Calculations on V_O defect in the interface region of a-Hf0.5Zr0.5O2 on a-SiO2 (2.7 Å from interface 1 in a-Hf0.5Zr0.5O2, coordinated by 2 Hf and 1 Zr) with DFT-HSE06 (remark: one site in one model; the glass itself may hold the carrier; includes a wider rearrangement of the stack; not converged with the cell's size; a lower structure may be missing; this method missed its lab check) yield an ε(+2/0) − E_VBM, a-Hf0.5Zr0.5O2 of 4.53 eV, a CTL (+2/0) depth below the a-Hf0.5Zr0.5O2 CBM of 0.78 eV, an ε(+2/0) − E_VBM, a-SiO2 of 5.26 eV and a CTL (+2/0) depth below the a-SiO2 CBM of 2.21 eV. Calculations on W_Hf-V_Zr in monoclinic HfZrO4 (Pc) (alloy with ordered site occupancies, energetically preferred defect structure taken separately for each charge) with DFT-HSE06 (remark: the supercell may bias an open shell's anisotropy; not checked against measurements) yield a CTL (-2/-3) referenced to the valence band edge, cell volume changed hydrostatically by -1.5% of 3.599 eV, a CTL (-2/-3) referenced to the valence band edge, cell volume changed hydrostatically by +1.5% of 3.632 eV, a defect level E(-2/-3) − Ev, (001) biaxial strain of -2% of 3.589 eV, a defect level E(-2/-3) − Ev, (001) biaxial strain of +2% of 3.725 eV, an ε(-2/-3) − E_VBM under [100] uniaxial stress at -1% strain of 3.536 eV and an ε(-2/-3) − E_VBM under [100] uniaxial stress at +1% strain of 3.682 eV. With scalar-relativistic CCSD(T), we obtain for an isolated neutral Nb–Te atom pair (lowest-energy state found, with respect to the isolated atoms) (remark: not checked against measurements) an E_int at R = 0.35 Å of 8371.0 eV, an E_int at R = 0.4 Å of 5742.6 eV, an E_int at R = 0.45 Å of 4118.4 eV, an E_int at R = 0.5 Å of 3062.4 eV, an E_int at R = 0.6 Å of 1768.5 eV and an E_int at R = 0.7 Å of 1031.3 eV. With r²SCAN ΔSCF on r²SCAN+rVV10 geometries, we obtain for a Cl atom (bonded to 3 W of the surface) of reacted TaCl5 (split into Cl4Ta (on W) and Cl (on W)) on adsorbate-free W (110) facet (coverage = 0.88/nm2) (remark: its lab check passed, but had no case like this; other products may be lower) an EB(Cl 2p3/2) (EF = 0, calibrated to one experimental line) of 199.52 eV. Calculations on Ru(10-15) with adsorbed CH3C(CH2)CH3 with r²SCAN+rVV10//rev-vdW-DF2 (remark: the same calculation in rev-vdW-DF2 missed its lab check) yield an Ead (negative = bound) of -2.09 eV and a formation energy w.r.t. CH4(g) + H2(g) of 1.61 eV. Calculations on the gas-phase dissociative ionization e⁻ + SiMe → Si + CH3⁺ + 2 e⁻ with B2GP-PLYP-D3(BJ)//ωB97X-D3(BJ) (remark: not checked against measurements) yield a thermodynamic energy threshold E_thr at 0 K of 12.67 eV. Calculations on substitutional Cd on the Au site at the (111) intrinsic stacking fault in cubic Au (Fm-3m) (relative to the bulk site) with r²SCAN (VASP) (remark: not checked against measurements) yield a site energy at 1.2 Å from the fault center (hexagonal stacking) of -0.040 eV, a segregation energy in a cubic-stacked layer 3.6 Å from the fault centre of -0.020 eV, a segregation energy in a cubic-stacked layer 6.0 Å from the fault centre of -0.004 eV and a segregation energy in a cubic-stacked layer 10.7 Å from the fault centre of 0.000 eV. Calculations on the reaction Ru(Me-amd)* + H* → Ru* + HMe-amd* on Ru/Si-terminated CsCl-type RuSi(110) (HMe-amd: N,N'-dimethylacetamidine, Me-amd: N,N'-dimethylacetamidinate) with harmonic transition-state theory on optB88-vdW//rev-vdW-DF2 (remark: the same calculation in rev-vdW-DF2 missed its lab check on barriers; only an estimate, as no saddle converged) yield a lg(kf/s⁻¹) at 200 °C, site-normalised, unit coverages of -1.5, a lg(kf/s⁻¹) at 300 °C, site-normalised, unit coverages of 0.7, a lg(kf/s⁻¹) at 400 °C, site-normalised, unit coverages of 2.3 and a log10 kb (s⁻¹ per site, unit coverages) at 300 °C of 7.5. Calculations on an extra Sc atom in amorphous InGaZnO4 (charge +3, mean over cells) with DD-PBE0 on r²SCAN geometries (remark: not checked against measurements; a learned potential made the glass; a lower path may be missing) yield an Em for migration 10 Å away from the lowest-energy site of 3.15 eV. With DFT-r2SCAN, we obtain for the (41-51) twin boundary in WC-type WC (remark: not checked against measurements) an excess energy of the grain boundary per unit area of 3.892 J/m2 and an interface excess volume per area of 0.31 Å. With ωB97M-V//r²SCAN+rVV10, we obtain for the reaction Si-H* + ZrCl4 → Si-ZrCl3* + HCl (ligand exchange on a hydrogen-ended surface) on dimerized Si0.5Ge0.5(100)-2×1 with one H adsorbed at each end of every dimer (1.22 nm² surface cell) (remark: not checked against measurements; one random arrangement of the alloy) a pre-reaction adsorption energy, negative when bound of -0.63 eV, a reaction energy from separated reactants to separated products of 1.33 eV, an E(adsorbed products) − E(separated reactants), before desorption of 0.94 eV and a desorption energy of the volatile product of 0.39 eV. With G0W0@r²SCAN + r²SCAN relaxation energies, we obtain for P_i in 4H-SiC (remark: a lower state may be missing; an unsure finite-size correction; the host's gap may be too narrow; not converged with the cell's size; not checked against measurements) an ε(3+/+) − Ev of 1.09 eV. Calculations on Gd:ZrO2 in the antipolar Pbca phase, 6.25 cation% Gd, with compensating V_O on 1.56% of O sites (in-plane cell vectors of the polar phase's (001) plane scaled by 0% biaxial strain, own orientation of lowest energy, one special quasi-random Zr30Gd2O63 cell) with DFT-PBEsol (remark: not checked against measurements) yield an energy above the polar Pca2_1 film of -4.0 meV per formula unit. With transition-state theory on rev-vdW-DF2//r²SCAN+rVV10, we obtain for the reaction O-[C3H9Si]* + Ru(EtCp)2 → O-Ru(EtCp)* + [C3H9Si]EtCp (Ru(EtCp)2 = bis(ethylcyclopentadienyl)ruthenium) at a full inhibitor layer of (dimethylamino)trimethylsilane (bound by SiMe3(NMe2) + H* → SiC3H9* + C2H7N; 2.0 per nm²) on β-Si3N4(0001) surface terminated with 6.0 OH nm⁻² and 6.0 NH nm⁻² (10 Pa gas pressure, 1.50 nm² cell) (remark: not checked against measurements; from a constrained structure, not a true saddle; the final products' energy is unknown; the slab has a lower form; with estimated vibrations) a base-10 logarithm of the per-site net rate in s⁻¹ at 150 °C, assuming no competing reactions of -58.6, a base-10 logarithm of the per-site net rate in s⁻¹ at 250 °C, assuming no competing reactions of -47.6 and a base-10 logarithm of the per-site net rate in s⁻¹ at 350 °C, assuming no competing reactions of -40.2. With DD-PBE0, we obtain for O interstitial in amorphous InGaZnO4 (cooling rate 270 K/ps) (at a site where it rests at charge 0 as a peroxide ion, with O bonded to Ga at 1.98 Å, Ga at 2.12 Å, and O bonded to In at 2.09 Å, In at 2.22 Å, Fermi level at the conduction band minimum, against ½O2) (remark: a learned potential made the glass; not checked against measurements, and a related check on crystals missed; a single hole may be bound too weakly; one site in one model; a lower form of another sort isn't counted) a formation energy of the defect in the -1 charge state of -0.26 eV. With r²SCAN+rVV10, we obtain for a shorted capacitor of polar (Pca21) ZrO2 (111) between W-ended WN(0001) electrodes (6 cation planes thick, NiAs-type WN strained to fit the film, abrupt single-domain model, polarization counted from cubic fluorite) (remark: not checked against measurements) an electric field in the film perpendicular to the interfaces (positive in the polarisation direction) of 4.1 MV/cm. With rev-vdW-DF2, we obtain for the reaction SiF2CH3* → SiFCH3* + F* on Si-terminated PtSi(011) (axes b < a < c) (remark: not checked against measurements) a ΔE_rxn (species adsorbed separately) of -0.03 eV. With DD-PBE0, we obtain for N on O's site in amorphous In-Zn oxide (In:Zn = 1:2) (at an O site originally bonded to Zn at 1.88 Å, In at 2.03 Å, In at 2.05 Å) (remark: a learned potential made the glass; not checked against measurements, and a related check on crystals missed; one site in one model) an Ec − ε(+/-) of 1.03 eV and an ε(+/-) − Ev of 1.66 eV. With PBEsol on r²SCAN+rVV10 geometries, we obtain for a tetragonal P4mm KNbO3(001) slab between two Ir-terminated IrAl(001) contacts held at the same potential (ferroelectric thickness 17 cation layers, NbO2 terminal planes, CsCl-structure IrAl contacts strained to match the film, ideally abrupt interfaces, one domain) (remark: not checked against measurements; the electrode is strained by up to 6.1%; sensitive to the k-mesh; carriers spilled into the film in r2SCAN+rVV10, so barriers and fields reflect a pinned band edge, not the interface) an electric field in the film perpendicular to the interfaces (positive in the polarisation direction) of -1.9 MV/cm. With rev-vdW-DF2, we obtain for dissociation of adsorbed Si2H6 into 2 adsorbed SiH3 on Mo(110) at a Cl precoverage of 5.3 nm⁻² (surface cell area 1.12 nm²) (remark: the layer rearranges into a higher form than its reference, and a lower one may exist) a length of the breaking Si-Si bond at the TS of 3.65 Å, an abs(ν_imag) at the TS, rigid slab of 138 cm⁻¹, a net Bader charge of the adsorbate at the transition state of -0.67 e and a ZPE correction to Ea,fwd of -0.03 eV. Calculations on La-doped wurtzite Al0.83Sc0.17N with La on 2.08% of cation sites (cell and ions relaxed to zero stress, single Al39Sc8LaN48 SQS cell) with r²SCAN+rVV10 (remark: not checked against measurements) yield an a-axis lattice constant of 3.194 Å and a c-axis lattice parameter of 5.039 Å. Calculations on the ligand transfer F* + SiCl4 → Cl* + SiFCl3, which hands Cl to a top Zr atom (originally bonded to 5 F and 3 O) on fluorinated m-ZrO2(-111) with 18.0 F/nm² (1.33 nm² surface cell) with HSE06-D3(BJ)//r²SCAN+rVV10 (remark: not checked against measurements; includes a rearrangement after desorption; the starting site has a lower form; the surface is metastable, as it has a lower form) yield an energy to desorb the gaseous product of 0.02 eV. With DFT-HSE06, we obtain for an O monovacancy next to 2 La substituted for 2 Hf near the interface of amorphous In2O3 capped with amorphous HfO2 (z = 5.4 Å into amorphous HfO2, with z = 0 at interface 1) (remark: one site in one model; a nearby site is lower; a lower state of another sort isn't counted; a lower structure may be missing; a hybrid's energy for a metal is a doubtful reference; not checked against measurements) a passivation reaction energy (negative if exothermic) exchanging atoms with double hcp La and hcp Hf (Fermi level at mid-gap of amorphous In2O3) of 2.22 eV. Calculations on orthorhombic Hf2Al3 (Fdd2) (at the r2SCAN equilibrium geometry, lattice constants ordered c < a < b) with r²SCAN+SOC yield a ballistic conductance per unit area across the (111) plane of 0.446 ×10¹⁵ S/m².